LAK on r2SCAN geometries predicts that a Ga atom (bonded to 4 O; 3.77 Å from the defect) at an O vacancy (charge +2; the missing O was bonded to 2 Ga and 1 Zn; nearest metals Ga at 1.8 Å, Ga at 2.0 Å, Zn at 2.3 Å, Zn at 3.0 Å and Zn at 3.7 Å) in amorphous InGaZnO4 of low density (5.24 g/cm³) (remark: such values missed their lab check; a learned potential made the glass; includes a lasting rearrangement of the glass) has a ⁷¹Ga quadrupole coupling C_Q (eQV_zz/h) of -18.0 MHz.